First-principles data

BEEF-vdW predicts that Sc4CSeS2 (Imma) (Imma order with 46% unlike pairs) (remark: doubtful: it includes the strain energy of another functional's geometry) has an energy relative to the ordered Cmmm structure of 60.38 meV/atom.

GGA-PBEsol gives Li2MgI4 (P-1) an energy relative to the ordered Cmmm structure of 28.31 meV/atom.

r²SCAN gives Ca2SiTe4 (Imma) (Imma order with 62% unlike pairs) (remark: doubtful: it includes the strain energy of another functional's geometry) an energy relative to the ordered Cmmm structure of 224.4 meV/atom.

LAK predicts that Sr2Ni4Mg3Zn3 (P6/mmm) (remark: doubtful: it includes the strain energy of another functional's geometry) has an energy relative to the ordered Cmmm structure of 7.423 meV/atom.

GFN1-xTB (tight binding) gives Zr3TiSe8 (Immm) an energy relative to the ordered Cmmm structure of -1.208 meV/atom.

HSE predicts that Ta3Nb3W4Mo4 (Amm2) (Amm2 order with 67% unlike pairs) (remark: doubtful: it includes the strain energy of another functional's geometry) has an energy relative to the ordered Cmmm structure of -0.052 meV/atom.

HSE gives CsRbF4 (I41/amd) (remark: doubtful: it includes the strain energy of another functional's geometry) an energy relative to the ordered Cmmm structure of -51.39 meV/atom.

GGA-PBEsol gives GaTaO4 (P-421m) an energy relative to the ordered Cmmm structure of 7.613 meV/atom.